Relaxed structures from a DFT study of these cases, among others:
- the reaction HF(g) → HF(surface, split or whole) on AlN(0001), with OH on three in four of the top Al atoms and H2O on the rest, after adsorbing 1.0 HF per nm²
- the removal of one surface atom as NH3(g) on AlN(0001), with OH on three in four of the top Al atoms and H2O on the rest, after adsorbing 1.0 HF per nm²
- the reaction HF(g) → HF(surface, split or whole) on AlN(0001), with OH on three in four of the top Al atoms and H2O on the rest, after adsorbing 2.0 HF per nm²
- the removal of one surface atom as NH3(g) on AlN(0001), with OH on three in four of the top Al atoms and H2O on the rest, after adsorbing 2.0 HF per nm²
- the reaction HF(g) → HF(surface, split or whole) on AlN(0001), with OH on three in four of the top Al atoms and H2O on the rest, after adsorbing 4.0 HF per nm²
- the removal of one surface atom as AlF3(g) on AlN(0001), with OH on three in four of the top Al atoms and H2O on the rest, after adsorbing 4.0 HF per nm²
- the removal of one surface atom as NH3(g) on AlN(0001), with OH on three in four of the top Al atoms and H2O on the rest, after adsorbing 4.0 HF per nm²
- the reaction HF(g) → HF(surface, split or whole) on AlN(0001), with OH on three in four of the top Al atoms and H2O on the rest, after adsorbing 6.0 HF per nm²

They can include metastable forms and reference structures, such as a clean host or a free molecule. Learned potentials proposed many of the starting structures, and made any amorphous part.

The surface at one coverage (Al48FH25N48O12), relaxed in r2SCAN+rVV10 with the first 57 atoms held:
134
Lattice="10.7517 0 0 -5.3759 9.3113 0 0 0 31" pbc="T T F"
H 1.787 0.009 2
H -0.886 1.552 2
H 1.787 3.095 2.001
H 7.163 3.113 2
H 4.49 4.656 2.001
H 1.787 6.216 2.001
H 7.163 6.198 2.001
H -0.886 7.76 2.001
H 1.787 9.302 2.001
N 7.169 0.002 3.023
N 4.48 1.552 3.023
N 9.854 1.552 3.022
N 1.793 3.105 3.023
N 7.169 3.102 3.023
N -0.896 4.656 3.023
N 4.478 4.656 3.023
N -3.583 6.209 3.023
N 1.793 6.206 3.023
N -0.898 7.76 3.023
N 4.48 7.759 3.023
N -3.583 9.31 3.023
Al 3.62 0.064 3.588
Al 0.896 1.552 3.617
Al 6.199 1.552 3.587
Al 3.621 3.04 3.587
Al -1.755 3.167 3.588
Al 0.823 4.656 3.587
Al 6.272 4.655 3.618
Al -1.755 6.144 3.587
Al 3.62 6.271 3.587
Al 0.896 7.76 3.617
Al 6.199 7.759 3.587
Al 3.621 9.248 3.588
N 3.584 0 5.482
N 8.96 0 5.482
N 0.896 1.552 5.482
N 6.272 1.552 5.482
N -1.792 3.104 5.482
N 3.584 3.104 5.482
N 0.896 4.656 5.482
N 6.272 4.656 5.482
N -1.792 6.207 5.482
N 3.584 6.207 5.482
N -4.48 7.759 5.482
N 0.896 7.759 5.482
Al 1.792 0 6.071
Al 7.168 0 6.071
Al -0.896 1.552 6.071
Al 4.48 1.552 6.071
Al 1.792 3.104 6.071
Al 7.168 3.104 6.071
Al -0.896 4.656 6.071
Al 4.48 4.656 6.071
Al -3.584 6.207 6.071
Al 1.792 6.207 6.071
Al -0.896 7.759 6.071
Al 4.48 7.759 6.071
N -0.899 1.561 7.948
N 4.483 4.652 7.948
N 1.789 6.206 7.947
N -0.898 7.76 7.949
N 1.795 9.304 7.945
N 1.782 0.004 7.961
N 4.48 1.551 7.954
N 1.79 3.103 7.957
N 7.164 3.112 7.951
N -0.892 4.657 7.96
N -3.582 6.205 7.96
N 4.494 7.753 7.952
Al 6.279 1.552 8.545
Al 3.596 9.307 8.542
Al 0.884 1.561 8.579
Al 3.584 3.107 8.568
Al 8.953 3.112 8.58
Al 0.897 4.657 8.586
Al 6.267 4.659 8.586
Al -1.788 6.206 8.582
Al 3.584 6.203 8.558
Al -4.471 7.753 8.589
Al 0.892 7.753 8.556
Al -1.797 9.31 8.559
N 3.569 0.009 10.442
N 6.284 1.531 10.423
N 3.583 6.204 10.425
N 0.891 7.76 10.427
N 3.599 9.294 10.409
N 0.863 1.565 10.459
N 3.591 3.093 10.454
N 8.936 3.116 10.464
N 0.91 4.66 10.479
N 6.257 4.661 10.463
N -1.776 6.216 10.464
N -4.459 7.755 10.5
Al 1.781 0.026 11.04
Al 4.489 1.545 10.989
Al 4.479 7.743 11.026
Al 1.809 9.293 10.961
Al 9.815 1.549 11.068
Al 1.793 3.099 11.076
Al 7.14 3.099 11.077
Al -0.889 4.655 11.09
Al 4.463 4.658 11.084
Al -3.562 6.184 11.099
Al 1.801 6.228 11.063
Al -0.893 7.776 11.064
F 4.46 7.698 12.726
O 1.821 0.305 12.816
O 4.684 1.384 12.815
O 9.51 1.363 12.795
O 1.827 2.908 12.826
O 6.83 2.884 12.798
O -0.983 4.64 12.837
O 4.206 4.614 12.817
O 1.788 6.513 12.811
O -0.825 8.088 12.796
O 2.017 9.195 12.797
O -3.472 6.021 12.856
H 8.251 0.399 13.018
H 2.078 8.228 13.047
H 4.708 0.402 13.058
H 1.78 1.281 13.06
H 5.524 1.881 13.073
H -2.594 5.708 13.142
H 2.596 3.326 13.241
H 9.449 2.184 13.296
H 6.878 3.681 13.336
H -0.159 4.642 13.332
H 2.484 6.01 13.256
H -0.27 7.498 13.318
H 4.788 5.145 13.367
H -3.824 8.949 13.599
H -3.92 7.158 13.969
H 5.554 7.95 14.251
O -4.256 7.947 14.482

The surface at one coverage (Al48FH25N48O12), relaxed in r2SCAN+rVV10 with the first 57 atoms held:
134
Lattice="10.7517 0 0 -5.3759 9.3113 0 0 0 31" pbc="T T F"
H 1.787 0.009 2
H -0.886 1.552 2
H 1.787 3.095 2.001
H 7.163 3.113 2
H 4.49 4.656 2.001
H 1.787 6.216 2.001
H 7.163 6.198 2.001
H -0.886 7.76 2.001
H 1.787 9.302 2.001
N 7.169 0.002 3.023
N 4.48 1.552 3.023
N 9.854 1.552 3.022
N 1.793 3.105 3.023
N 7.169 3.102 3.023
N -0.896 4.656 3.023
N 4.478 4.656 3.023
N -3.583 6.209 3.023
N 1.793 6.206 3.023
N -0.898 7.76 3.023
N 4.48 7.759 3.023
N -3.583 9.31 3.023
Al 3.62 0.064 3.588
Al 0.896 1.552 3.617
Al 6.199 1.552 3.587
Al 3.621 3.04 3.587
Al -1.755 3.167 3.588
Al 0.823 4.656 3.587
Al 6.272 4.655 3.618
Al -1.755 6.144 3.587
Al 3.62 6.271 3.587
Al 0.896 7.76 3.617
Al 6.199 7.759 3.587
Al 3.621 9.248 3.588
N 3.584 0 5.482
N 8.96 0 5.482
N 0.896 1.552 5.482
N 6.272 1.552 5.482
N -1.792 3.104 5.482
N 3.584 3.104 5.482
N 0.896 4.656 5.482
N 6.272 4.656 5.482
N -1.792 6.207 5.482
N 3.584 6.207 5.482
N -4.48 7.759 5.482
N 0.896 7.759 5.482
Al 1.792 0 6.071
Al 7.168 0 6.071
Al -0.896 1.552 6.071
Al 4.48 1.552 6.071
Al 1.792 3.104 6.071
Al 7.168 3.104 6.071
Al -0.896 4.656 6.071
Al 4.48 4.656 6.071
Al -3.584 6.207 6.071
Al 1.792 6.207 6.071
Al -0.896 7.759 6.071
Al 4.48 7.759 6.071
N 4.483 1.552 7.947
N 7.167 3.112 7.946
N 4.478 4.658 7.949
N 1.787 6.207 7.946
N 7.161 6.205 7.947
N -0.897 7.763 7.944
N 1.787 0.006 7.964
N -0.883 1.552 7.961
N 1.788 3.093 7.963
N -0.89 4.654 7.95
N 4.479 7.758 7.95
N 1.796 9.31 7.963
Al 6.274 1.558 8.541
Al -1.795 6.203 8.543
Al 0.895 7.757 8.535
Al 3.593 9.31 8.548
Al 3.583 0.007 8.573
Al 0.902 1.549 8.623
Al -1.791 3.106 8.568
Al 3.586 3.104 8.572
Al 0.901 4.651 8.583
Al 6.263 4.658 8.573
Al 3.578 6.207 8.577
Al 6.269 7.759 8.575
N 9.105 0.001 10.431
N 6.223 1.68 10.415
N -1.793 3.114 10.44
N 3.59 3.105 10.439
N -1.806 6.2 10.412
N 3.565 6.21 10.448
N 0.817 7.649 10.407
N 3.59 0.004 10.452
N 0.911 1.541 10.547
N 0.902 4.641 10.468
N 6.256 4.671 10.453
N 6.274 7.743 10.458
H 6.664 0.899 10.889
H 1.278 8.42 10.879
H 2.825 9.305 10.893
Al -0.892 4.661 11.049
Al 7.164 6.194 11.015
Al -0.948 7.746 11.03
Al -0.887 1.605 11.113
Al 4.451 1.568 11.11
Al 1.824 3.112 11.096
Al 7.186 3.168 11.099
Al 4.461 4.655 11.085
Al 1.798 6.166 11.133
Al 4.5 7.706 11.108
Al -3.566 9.272 11.128
F -0.96 4.687 12.721
O 4.838 1.506 12.788
O 2.028 3.119 12.844
O 7.279 3.168 12.837
O 4.296 4.654 12.818
O -3.445 6.199 12.828
O 1.544 6.465 12.824
O -0.972 7.621 12.826
O 4.274 7.638 12.831
O -3.392 8.97 12.842
O 9.618 1.553 12.851
H 8.891 2.137 13.146
H 2.772 3.688 13.14
H 7.438 5.299 13.19
H -0.172 7.143 13.16
H 6.472 2.825 13.25
H 4.391 5.51 13.254
H 2.305 6.795 13.313
H 4.407 8.438 13.347
H 4.174 1.381 13.466
Al -2.607 7.625 13.622
H 1.368 0.69 13.816
H 0.013 1.542 13.827
H 1.45 2.305 13.752
O 0.94 1.497 14.274
O -2.425 7.529 15.294
H -3.094 7.568 15.972

The surface at one coverage (Al48FH25N48O12), relaxed in r2SCAN+rVV10 with the first 57 atoms held:
134
Lattice="10.7517 0 0 -5.3759 9.3113 0 0 0 31" pbc="T T F"
H 1.787 0.009 2
H -0.886 1.552 2
H 1.787 3.095 2.001
H 7.163 3.113 2
H 4.49 4.656 2.001
H 1.787 6.216 2.001
H 7.163 6.198 2.001
H -0.886 7.76 2.001
H 1.787 9.302 2.001
N 7.169 0.002 3.023
N 4.48 1.552 3.023
N 9.854 1.552 3.022
N 1.793 3.105 3.023
N 7.169 3.102 3.023
N -0.896 4.656 3.023
N 4.478 4.656 3.023
N -3.583 6.209 3.023
N 1.793 6.206 3.023
N -0.898 7.76 3.023
N 4.48 7.759 3.023
N -3.583 9.31 3.023
Al 3.62 0.064 3.588
Al 0.896 1.552 3.617
Al 6.199 1.552 3.587
Al 3.621 3.04 3.587
Al -1.755 3.167 3.588
Al 0.823 4.656 3.587
Al 6.272 4.655 3.618
Al -1.755 6.144 3.587
Al 3.62 6.271 3.587
Al 0.896 7.76 3.617
Al 6.199 7.759 3.587
Al 3.621 9.248 3.588
N 3.584 0 5.482
N 8.96 0 5.482
N 0.896 1.552 5.482
N 6.272 1.552 5.482
N -1.792 3.104 5.482
N 3.584 3.104 5.482
N 0.896 4.656 5.482
N 6.272 4.656 5.482
N -1.792 6.207 5.482
N 3.584 6.207 5.482
N -4.48 7.759 5.482
N 0.896 7.759 5.482
Al 1.792 0 6.071
Al 7.168 0 6.071
Al -0.896 1.552 6.071
Al 4.48 1.552 6.071
Al 1.792 3.104 6.071
Al 7.168 3.104 6.071
Al -0.896 4.656 6.071
Al 4.48 4.656 6.071
Al -3.584 6.207 6.071
Al 1.792 6.207 6.071
Al -0.896 7.759 6.071
Al 4.48 7.759 6.071
N 7.164 0 7.947
N 9.857 1.545 7.949
N 7.168 3.106 7.944
N 4.487 4.653 7.95
N 1.794 6.198 7.949
N 7.163 6.211 7.948
N 1.79 0 7.975
N 4.477 1.558 7.953
N 1.788 3.103 7.959
N -0.891 4.654 7.957
N -0.89 7.765 7.951
N 4.476 7.762 7.955
Al 3.589 0.011 8.549
Al -1.793 6.208 8.547
Al 8.948 0 8.587
Al 0.891 1.556 8.559
Al 6.272 1.555 8.572
Al 3.584 3.111 8.591
Al 8.958 3.097 8.558
Al 0.899 4.655 8.593
Al 6.275 4.653 8.571
Al 3.587 6.201 8.572
Al 0.913 7.752 8.56
Al 6.26 7.757 8.556
N 3.734 0.01 10.442
N 6.281 1.567 10.445
N 0.816 1.663 10.437
N 8.957 3.099 10.429
N 6.298 4.655 10.442
N -1.789 6.213 10.422
N 3.586 6.19 10.44
N 0.925 7.73 10.424
N 8.923 0.001 10.47
N 3.584 3.126 10.468
N 0.884 4.663 10.502
N 6.188 7.64 10.456
H 2.836 0.004 10.916
H 1.285 0.891 10.901
H -4.113 8.433 10.902
Al -0.915 4.638 11.025
Al -0.837 7.715 11.002
Al 4.528 1.623 11.135
Al 9.791 1.553 11.106
Al 1.817 3.138 11.147
Al 7.175 3.102 11.051
Al 4.512 4.669 11.095
Al -3.556 6.162 11.077
Al 1.819 6.197 11.081
Al 4.392 7.744 11.118
Al 1.744 9.306 11.102
O -0.787 1.505 12.835
O 7.414 3.167 12.797
O -1.24 4.679 12.8
O 4.855 4.734 12.794
O 1.964 6.194 12.839
O -3.241 6.428 12.82
O -0.852 7.594 12.787
O 1.368 9.189 12.808
O 4.545 1.577 12.857
O 1.911 2.887 12.853
O 4.333 7.75 12.852
H -2.026 4.049 12.956
H 2.681 6.796 13.13
H -0.059 8.111 13.101
H 6.335 0.663 13.202
H 3.802 2.031 13.275
H 1.111 2.536 13.265
H 6.625 3.449 13.284
H 4.333 8.63 13.25
H 9.196 1.743 13.362
H 4.128 4.833 13.413
H 6.738 6.395 13.402
Al -1.542 6.208 13.752
H 0.979 6.106 13.9
O 0.177 6.146 14.575
F -2.333 6.066 15.214
H 0.311 5.525 15.295

The surface at one coverage (Al48F2H26N48O12), relaxed in r2SCAN+rVV10 with the first 57 atoms held:
136
Lattice="10.7517 0 0 -5.3759 9.3113 0 0 0 31" pbc="T T F"
H 1.787 0.009 2
H -0.886 1.552 2
H 1.787 3.095 2.001
H 7.163 3.113 2
H 4.49 4.656 2.001
H 1.787 6.216 2.001
H 7.163 6.198 2.001
H -0.886 7.76 2.001
H 1.787 9.302 2.001
N 7.169 0.002 3.023
N 4.48 1.552 3.023
N 9.854 1.552 3.022
N 1.793 3.105 3.023
N 7.169 3.102 3.023
N -0.896 4.656 3.023
N 4.478 4.656 3.023
N -3.583 6.209 3.023
N 1.793 6.206 3.023
N -0.898 7.76 3.023
N 4.48 7.759 3.023
N -3.583 9.31 3.023
Al 3.62 0.064 3.588
Al 0.896 1.552 3.617
Al 6.199 1.552 3.587
Al 3.621 3.04 3.587
Al -1.755 3.167 3.588
Al 0.823 4.656 3.587
Al 6.272 4.655 3.618
Al -1.755 6.144 3.587
Al 3.62 6.271 3.587
Al 0.896 7.76 3.617
Al 6.199 7.759 3.587
Al 3.621 9.248 3.588
N 3.584 0 5.482
N 8.96 0 5.482
N 0.896 1.552 5.482
N 6.272 1.552 5.482
N -1.792 3.104 5.482
N 3.584 3.104 5.482
N 0.896 4.656 5.482
N 6.272 4.656 5.482
N -1.792 6.207 5.482
N 3.584 6.207 5.482
N -4.48 7.759 5.482
N 0.896 7.759 5.482
Al 1.792 0 6.071
Al 7.168 0 6.071
Al -0.896 1.552 6.071
Al 4.48 1.552 6.071
Al 1.792 3.104 6.071
Al 7.168 3.104 6.071
Al -0.896 4.656 6.071
Al 4.48 4.656 6.071
Al -3.584 6.207 6.071
Al 1.792 6.207 6.071
Al -0.896 7.759 6.071
Al 4.48 7.759 6.071
N 7.168 3.107 7.945
N -0.896 4.652 7.945
N 1.791 6.212 7.947
N 7.159 6.207 7.943
N 4.474 7.754 7.946
N 1.787 0.008 7.967
N -0.88 1.554 7.954
N 4.478 1.552 7.954
N 1.794 3.098 7.962
N 4.483 4.653 7.955
N -0.895 7.762 7.951
N 1.792 9.31 7.963
Al 8.969 0.001 8.538
Al 6.271 1.558 8.54
Al -1.8 6.199 8.542
Al 0.897 7.758 8.545
Al 3.582 0.004 8.577
Al 0.902 1.56 8.617
Al -1.791 3.1 8.57
Al 3.587 3.106 8.592
Al 0.897 4.655 8.566
Al 6.273 4.656 8.576
Al 3.583 6.202 8.583
Al 6.261 7.758 8.568
N 9.109 0.009 10.404
N 6.211 1.672 10.416
N -1.792 3.102 10.445
N 0.886 4.66 10.433
N -1.811 6.192 10.409
N 0.819 7.653 10.432
N 6.257 7.749 10.444
N 0.921 1.566 10.535
N 3.593 3.106 10.477
N 6.288 4.667 10.451
N 3.575 6.192 10.46
N -1.795 9.303 10.469
H 8.213 0.009 10.881
H 6.671 0.89 10.872
H 1.278 8.433 10.892
Al -0.899 4.654 11.039
Al -3.584 6.21 11.029
Al -0.96 7.723 11.032
Al -0.875 1.598 11.128
Al 4.443 1.555 11.12
Al 1.809 3.155 11.109
Al 7.188 3.156 11.103
Al 4.504 4.657 11.112
Al 1.803 6.156 11.107
Al 4.483 7.714 11.122
Al -3.597 9.284 11.074
F -0.896 4.67 12.716
O 4.677 1.398 12.846
O 7.168 2.879 12.826
O 1.898 3.408 12.837
O 4.846 4.796 12.809
O 1.64 6.294 12.839
O -3.461 6.368 12.809
O -1.038 7.56 12.817
O 4.151 7.802 12.819
O -3.483 9.071 12.823
O 9.646 1.472 12.854
H 5.43 1.937 13.146
H 1.546 4.257 13.149
H 8.886 1.997 13.164
H 6.469 6.078 13.248
H 2.377 6.789 13.233
H -0.289 7.045 13.181
H 4.192 8.685 13.21
H 7.061 3.634 13.41
H 4.123 4.814 13.441
H 1.553 0.545 13.51
Al -2.609 7.8 13.772
H 1.478 2.304 13.907
H 4.127 0.546 14.03
H 0.168 1.513 14.047
O 1.107 1.485 14.354
O -1.62 9.185 14.699
F -3.189 7.227 15.226
H 3.25 0.343 15.372

The surface at one coverage (Al48F2H26N48O12), relaxed in r2SCAN+rVV10 with the first 57 atoms held:
136
Lattice="10.7517 0 0 -5.3759 9.3113 0 0 0 31" pbc="T T F"
H 1.787 0.009 2
H -0.886 1.552 2
H 1.787 3.095 2.001
H 7.163 3.113 2
H 4.49 4.656 2.001
H 1.787 6.216 2.001
H 7.163 6.198 2.001
H -0.886 7.76 2.001
H 1.787 9.302 2.001
N 7.169 0.002 3.023
N 4.48 1.552 3.023
N 9.854 1.552 3.022
N 1.793 3.105 3.023
N 7.169 3.102 3.023
N -0.896 4.656 3.023
N 4.478 4.656 3.023
N -3.583 6.209 3.023
N 1.793 6.206 3.023
N -0.898 7.76 3.023
N 4.48 7.759 3.023
N -3.583 9.31 3.023
Al 3.62 0.064 3.588
Al 0.896 1.552 3.617
Al 6.199 1.552 3.587
Al 3.621 3.04 3.587
Al -1.755 3.167 3.588
Al 0.823 4.656 3.587
Al 6.272 4.655 3.618
Al -1.755 6.144 3.587
Al 3.62 6.271 3.587
Al 0.896 7.76 3.617
Al 6.199 7.759 3.587
Al 3.621 9.248 3.588
N 3.584 0 5.482
N 8.96 0 5.482
N 0.896 1.552 5.482
N 6.272 1.552 5.482
N -1.792 3.104 5.482
N 3.584 3.104 5.482
N 0.896 4.656 5.482
N 6.272 4.656 5.482
N -1.792 6.207 5.482
N 3.584 6.207 5.482
N -4.48 7.759 5.482
N 0.896 7.759 5.482
Al 1.792 0 6.071
Al 7.168 0 6.071
Al -0.896 1.552 6.071
Al 4.48 1.552 6.071
Al 1.792 3.104 6.071
Al 7.168 3.104 6.071
Al -0.896 4.656 6.071
Al 4.48 4.656 6.071
Al -3.584 6.207 6.071
Al 1.792 6.207 6.071
Al -0.896 7.759 6.071
Al 4.48 7.759 6.071
N -0.89 1.548 7.94
N 7.165 3.101 7.944
N 4.484 4.656 7.947
N 7.165 6.207 7.949
N 4.481 7.757 7.949
N 1.793 -0.001 7.975
N 4.475 1.556 7.956
N 1.788 3.109 7.956
N -0.892 4.655 7.957
N 1.788 6.207 7.956
N -0.89 7.764 7.954
N 1.788 9.308 7.954
Al 3.591 0.004 8.558
Al 0.895 1.557 8.551
Al 6.269 1.553 8.572
Al 3.582 3.114 8.583
Al 8.958 3.096 8.554
Al 6.273 4.649 8.567
Al 0.897 4.661 8.594
Al -1.792 6.209 8.557
Al 3.583 6.203 8.574
Al 0.902 7.755 8.585
Al 6.265 7.754 8.556
Al 3.586 9.309 8.565
N 0.828 1.67 10.425
N 8.954 3.09 10.421
N 6.289 4.637 10.434
N -1.791 6.208 10.43
N 3.577 6.194 10.442
N 3.584 9.31 10.433
N 3.733 0.004 10.456
N 6.275 1.554 10.456
N 3.581 3.132 10.458
N 0.881 4.673 10.502
N 6.196 7.631 10.453
N 0.909 7.753 10.471
H 2.828 0.009 10.916
H 1.29 0.895 10.89
H -4.104 8.417 10.911
Al 7.177 0.005 11.05
Al -0.921 4.632 11.024
Al 4.516 1.626 11.112
Al 9.805 1.551 11.093
Al 1.813 3.149 11.132
Al 7.175 3.093 11.056
Al 4.508 4.673 11.09
Al 7.188 6.141 11.072
Al 1.813 6.207 11.105
Al -0.858 7.709 11.084
Al 4.402 7.741 11.114
F 7.216 0.028 12.735
O -0.739 1.497 12.816
O 4.394 1.654 12.843
O 1.914 2.898 12.842
O 7.426 3.122 12.794
O -1.245 4.628 12.79
O 4.838 4.74 12.792
O -3.358 6.272 12.834
O -1.045 7.554 12.828
O 4.338 7.734 12.844
H -2.012 3.977 12.945
O 1.937 6.212 12.86
H 3.589 2.123 13.14
H 2.671 6.792 13.148
H 9.223 1.663 13.343
H 1.116 2.542 13.255
H 6.652 3.343 13.328
H 6.597 6.054 13.344
H 4.369 8.608 13.252
H 4.107 4.864 13.404
H -0.616 8.27 13.547
Al -1.655 6.126 13.751
H 4.895 0.671 13.935
H 0.88 6.102 13.939
H 0.759 9.152 14.351
O -0.202 9.165 14.459
O 0.083 6.111 14.59
F -2.411 5.867 15.216
H 0.221 5.467 15.289

The surface at one coverage (Al48F4H28N48O12), relaxed in r2SCAN+rVV10 with the first 57 atoms held:
140
Lattice="10.7517 0 0 -5.3759 9.3113 0 0 0 31" pbc="T T F"
H 1.787 0.009 2
H -0.886 1.552 2
H 1.787 3.095 2.001
H 7.163 3.113 2
H 4.49 4.656 2.001
H 1.787 6.216 2.001
H 7.163 6.198 2.001
H -0.886 7.76 2.001
H 1.787 9.302 2.001
N 7.169 0.002 3.023
N 4.48 1.552 3.023
N 9.854 1.552 3.022
N 1.793 3.105 3.023
N 7.169 3.102 3.023
N -0.896 4.656 3.023
N 4.478 4.656 3.023
N -3.583 6.209 3.023
N 1.793 6.206 3.023
N -0.898 7.76 3.023
N 4.48 7.759 3.023
N -3.583 9.31 3.023
Al 3.62 0.064 3.588
Al 0.896 1.552 3.617
Al 6.199 1.552 3.587
Al 3.621 3.04 3.587
Al -1.755 3.167 3.588
Al 0.823 4.656 3.587
Al 6.272 4.655 3.618
Al -1.755 6.144 3.587
Al 3.62 6.271 3.587
Al 0.896 7.76 3.617
Al 6.199 7.759 3.587
Al 3.621 9.248 3.588
N 3.584 0 5.482
N 8.96 0 5.482
N 0.896 1.552 5.482
N 6.272 1.552 5.482
N -1.792 3.104 5.482
N 3.584 3.104 5.482
N 0.896 4.656 5.482
N 6.272 4.656 5.482
N -1.792 6.207 5.482
N 3.584 6.207 5.482
N -4.48 7.759 5.482
N 0.896 7.759 5.482
Al 1.792 0 6.071
Al 7.168 0 6.071
Al -0.896 1.552 6.071
Al 4.48 1.552 6.071
Al 1.792 3.104 6.071
Al 7.168 3.104 6.071
Al -0.896 4.656 6.071
Al 4.48 4.656 6.071
Al -3.584 6.207 6.071
Al 1.792 6.207 6.071
Al -0.896 7.759 6.071
Al 4.48 7.759 6.071
N 1.79 0.005 7.948
N -0.894 1.547 7.95
N 4.483 1.558 7.947
N 4.485 4.653 7.945
N 1.786 3.108 7.956
N 7.17 3.109 7.95
N -0.89 4.65 7.954
N 1.787 6.208 7.958
N 7.165 6.209 7.95
N -0.894 7.756 7.966
N 4.477 7.758 7.957
N 1.789 9.308 7.951
Al 3.588 0.007 8.535
Al -1.792 6.195 8.547
Al 8.956 0 8.572
Al 0.894 1.558 8.572
Al 6.277 1.556 8.572
Al -1.79 3.099 8.573
Al 3.58 3.11 8.569
Al 0.894 4.657 8.601
Al 6.27 4.654 8.575
Al 3.585 6.196 8.567
Al -4.482 7.764 8.562
Al 0.896 7.76 8.57
N 3.52 0.146 10.401
N 0.887 1.559 10.448
N 6.278 1.565 10.448
N 3.575 3.123 10.445
N 8.966 3.072 10.449
N 6.271 4.657 10.449
N -1.868 6.053 10.417
N 3.603 6.185 10.441
N 1.025 7.763 10.447
N 0.895 4.662 10.505
N -4.484 7.774 10.455
N 3.589 9.307 10.458
H -1.435 6.824 10.921
H 0.134 7.761 10.94
H -1.434 8.692 10.923
Al 1.753 0.026 11.048
Al 9.859 1.542 11.048
Al 4.465 7.748 11.026
Al 7.188 0.045 11.129
Al 4.505 1.622 11.05
Al 1.801 3.095 11.108
Al 7.182 3.111 11.083
Al -0.89 4.584 11.123
Al 4.496 4.639 11.085
Al 1.842 6.18 11.113
Al 7.121 6.196 11.059
F -1.308 7.709 12.451
F -0.837 1.488 12.742
F 4.485 1.545 12.745
O 1.891 2.95 12.841
O 7.309 3.141 12.823
O 4.73 4.574 12.809
O 1.99 6.38 12.848
O -3.552 6.469 12.827
O 4.333 7.536 12.811
O -3.442 9.238 12.832
O -0.985 4.551 12.884
O 1.658 9.243 12.852
H 3.486 7.018 13.007
H -1.742 3.976 13.127
H 1.953 0.826 13.213
H 6.501 3.482 13.235
H 1.535 7.154 13.211
H 7.182 0.757 13.328
H 1.16 3.343 13.332
H 3.987 4.261 13.338
H 6.401 6.182 13.297
H 4.522 8.193 13.624
Al -2.523 7.798 13.754
H 4.286 0.507 13.912
H -1.18 5.682 13.905
H 10.253 0.553 14.283
O -1.432 6.421 14.581
O -1.351 9.133 14.58
O 4.806 9.008 14.734
H -0.523 8.719 14.85
H 5.709 8.719 14.988
F -3.609 7.804 15.098
H -1.85 5.998 15.337

The surface at one coverage (Al48F4H28N48O12), relaxed in r2SCAN+rVV10 with the first 57 atoms held:
140
Lattice="10.7517 0 0 -5.3759 9.3113 0 0 0 31" pbc="T T F"
H 1.787 0.009 2
H -0.886 1.552 2
H 1.787 3.095 2.001
H 7.163 3.113 2
H 4.49 4.656 2.001
H 1.787 6.216 2.001
H 7.163 6.198 2.001
H -0.886 7.76 2.001
H 1.787 9.302 2.001
N 7.169 0.002 3.023
N 4.48 1.552 3.023
N 9.854 1.552 3.022
N 1.793 3.105 3.023
N 7.169 3.102 3.023
N -0.896 4.656 3.023
N 4.478 4.656 3.023
N -3.583 6.209 3.023
N 1.793 6.206 3.023
N -0.898 7.76 3.023
N 4.48 7.759 3.023
N -3.583 9.31 3.023
Al 3.62 0.064 3.588
Al 0.896 1.552 3.617
Al 6.199 1.552 3.587
Al 3.621 3.04 3.587
Al -1.755 3.167 3.588
Al 0.823 4.656 3.587
Al 6.272 4.655 3.618
Al -1.755 6.144 3.587
Al 3.62 6.271 3.587
Al 0.896 7.76 3.617
Al 6.199 7.759 3.587
Al 3.621 9.248 3.588
N 3.584 0 5.482
N 8.96 0 5.482
N 0.896 1.552 5.482
N 6.272 1.552 5.482
N -1.792 3.104 5.482
N 3.584 3.104 5.482
N 0.896 4.656 5.482
N 6.272 4.656 5.482
N -1.792 6.207 5.482
N 3.584 6.207 5.482
N -4.48 7.759 5.482
N 0.896 7.759 5.482
Al 1.792 0 6.071
Al 7.168 0 6.071
Al -0.896 1.552 6.071
Al 4.48 1.552 6.071
Al 1.792 3.104 6.071
Al 7.168 3.104 6.071
Al -0.896 4.656 6.071
Al 4.48 4.656 6.071
Al -3.584 6.207 6.071
Al 1.792 6.207 6.071
Al -0.896 7.759 6.071
Al 4.48 7.759 6.071
N 1.789 3.105 7.949
N 7.165 3.107 7.945
N 7.159 6.213 7.946
N -0.89 7.752 7.948
N 1.795 0.001 7.959
N -0.89 1.545 7.952
N 4.481 1.54 7.951
N -0.894 4.663 7.961
N 4.487 4.653 7.958
N 1.796 6.217 7.96
N 4.472 7.757 7.953
N 1.787 9.31 7.953
Al -1.79 3.111 8.534
Al 3.584 3.103 8.529
Al 3.584 6.198 8.542
Al 0.902 1.559 8.566
Al 6.276 1.561 8.555
Al 0.897 4.664 8.624
Al 6.279 4.661 8.633
Al -1.802 6.202 8.562
Al 0.896 7.755 8.56
Al 6.264 7.757 8.565
Al -1.784 9.293 8.563
Al 3.578 9.306 8.563
N 6.276 1.564 10.443
N 3.56 2.973 10.408
N 8.917 2.986 10.41
N 1.059 4.559 10.429
N -1.861 6.327 10.439
N 0.866 7.849 10.45
N 6.245 7.782 10.449
N 8.942 0.002 10.454
N 0.912 1.519 10.456
N 6.355 4.678 10.47
N 3.758 6.23 10.463
N -1.778 9.285 10.462
H 4.524 5.553 10.651
H -1.296 3.762 10.803
H 4.1 3.759 10.779
H 1.297 7.005 10.836
H -1.449 5.523 10.918
H 2.916 5.83 10.891
Al -0.867 1.514 11.013
Al 4.51 1.504 11.007
Al 7.122 3.148 11.043
Al -3.577 9.292 11.007
Al 7.175 0.048 11.089
Al 1.801 3.062 11.098
H 0.514 5.071 11.108
Al 7.101 6.217 11.096
Al 4.498 7.845 11.141
Al -0.9 7.763 11.166
O 1.858 0.092 12.818
O 6.931 0.29 12.825
O 4.432 1.53 12.812
O -0.954 1.679 12.812
O 2.066 2.751 12.849
O 7.346 2.918 12.842
O -1.073 4.557 12.835
F -3.726 6.501 12.772
O -0.789 7.47 12.862
O 4.37 8.142 12.853
H 7.083 1.989 13.067
H 5.178 0.999 13.163
F 1.35 5.735 13.205
H -3.52 8.51 13.207
H 9.833 0.808 13.253
H 1.906 3.5 13.442
H 1.863 8.935 13.447
Al -1.745 3.165 13.535
H 4.775 7.536 13.478
Al -0.311 5.94 13.589
Al 2.884 1.287 13.811
H -1.315 8.411 13.955
O -1.69 9.117 14.592
F 9.015 3.004 15.183
F 2.506 2.025 15.256
O -0.593 5.996 15.311
H -1.435 8.873 15.544
H -0.815 5.165 15.74
H -0.725 7.263 16.345
O -0.839 8.161 16.77
H -1.436 8.041 17.512
